Calculated properties

According to DFT-PBEsol, Na2HgSiS4 [#121] has a volume of 24.0 Å³/atom.
According to DFT-HSE06, La2PdZnAs2O2 [#115] (biaxial ε_∥ = +0.8%, (110) plane) has a volume of 19.0 Å³/atom.
At the optB86b-vdW level, La2Rh3Ni [#166] shows a formation energy of -0.65 eV/atom.
At the SCAN level, AgCu2Sn [#40] shows a density of states within about 0.2 eV of the Fermi level of 0.255 states/eV per atom.
At the DFT-r2SCAN level, YPd2CuGa2 [#164] shows a volume of 17.1 Å³/atom.
According to DFT (LDA), BaCdOSe [#186] has a mean electron effective mass of 0.18 m_e.
At the PET-OMat-S (machine-learned potential) level, Li4Al3 [#71] shows a lowest optical phonon at the zone centre (negative if imaginary) of 31.24 cm⁻¹.
At the MACE-MPA-0 (machine-learned potential) level, Pd2AgS3 [#164] shows a volume of 19.1 Å³/atom.